First-principles data

Calculations on Ge at the Si position complexed with H at an interstitial site in 4H-SiC (4H polytype, charge +1, Cs symmetry, atom: the defect's H, with 1 C and 1 Si as neighbours) with DFT (r2SCAN) yield a ∠C–H–Si of 87 degrees.